| Formula | Space group | System | Functional | Remark | Result | experimental value |
|---|---|---|---|---|---|---|
| CsHgSbS$_3$ | Cmc2$_1$ | - | LAK | doubtful: it includes the strain energy of another functional's geometry | formation energy -0.5 eV/atom | - |
| Hf$_2$SiGe$_3$N$_8$ | Cm | - | DFT-PBEsol | - | enthalpy of mixing ΔH$_{mix}$ from the R3m end members HfGe$_2$N$_4$ and HfSi$_2$N$_4$ -2.206 meV/atom | - |
| smithsonite (zinc carbonate) | - | - | DFT-PBEsol | - | ρ 4.454 g/cm3; mean NN distance 1.456 Å; a-axis lattice constant 4.665 Å; unit-cell parameter c 14.88 Å; average distance d$_{avg}$ from Zn to the 6 nearest atoms 2.105 Å | density = 4.3 g/cm³ (smithsonite), a = 4.66, c = 15.02 Å (smithsonite) |
| WMo | Cmmm | (010) surface, 9.0 Å film | DFT-r2SCAN | doubtful: it includes the strain energy of another functional's geometry | γ$_{surf}$ 3.3 J/m^2 | - |